Simulation summary

With MACE-MPA-0 (machine-learned potential), we obtain for the (110) surface of TiAuAl (I4mm) (8.3 Å film) a surface energy of 1.33 J/m2.
With HISS, we obtain for BaAu2GaAl (100) (P4/nmm) (9.2 Å slab) (remark: doubtful: it includes the strain energy of another functional's geometry) a surface energy of 0.77 J/m2.
Calculations on the (010) surface of Ta4Pd (Fmmm) (4.5 Å film) with DFT-PBEsol yield a surface energy of 2.49 J/m2.
With DFT-HSE06, we obtain for GdAl2Si2 (11-20) (P-3m1) (6.3 Å slab) (remark: doubtful: it includes the strain energy of another functional's geometry) a surface energy of 1.13 J/m2.
Calculations on Hf4ZrC2N3 (100) (C2/m) (9.3 Å slab) with DFT-PBEsol yield a surface energy of 3.13 J/m2.
Calculations on Fe4Zn3 (101) (I4/mmm) (8.6 Å slab) with DFT-PBEsol yield a surface energy of 2.15 J/m2.
Calculations on Al2GeTe (110) (I-42d) (14.8 Å slab) with SCAN (remark: doubtful: it includes the strain energy of another functional's geometry) yield a surface energy of 0.71 J/m2.
With DFT-r2SCAN, we obtain for YCo4Sn2Ge4 (001) (I-42m) (4.2 Å slab) a surface energy of 1.50 J/m2.
Calculations on Zr2PdH2 (100) (I4/mmm) (7.9 Å slab) with r²SCAN+D3(BJ)-ATM yield a surface energy of 1.99 J/m2.
With TM, we obtain for Rb2LiRhH6 (11-20) (P-3m1) (5.9 Å slab) (remark: doubtful: it includes the strain energy of another functional's geometry) a surface energy of 0.34 J/m2.
Calculations on the (110) surface of MgLa2Y (P4mm) (10.4 Å film) with BLYP (remark: doubtful: it includes the strain energy of another functional's geometry) yield a surface energy of 0.71 J/m2.
With DFT-r2SCAN, we obtain for Fe4PdNi7 (001) (P-1) (6.1 Å slab) a surface energy of 2.27 J/m2.
Calculations on L21 PrAu2In (110) (5.0 Å slab) with DFT-PBEsol yield a surface energy of 0.91 J/m2.
Calculations on Ti3Ru (110) (Fm-3m) (11.0 Å slab) with DFT-PBEsol yield a surface energy of 2.10 J/m2.
Calculations on Li2ZrO3 (010) (Cmmm) (19.0 Å slab) with SevenNet-0+D3(BJ) (machine-learned potential) yield a surface energy of 0.91 J/m2.
With HSE03, we obtain for InAl2As3 (010) (Cc) (12.3 Å slab) (remark: doubtful: it includes the strain energy of another functional's geometry) a surface energy of 0.66 J/m2.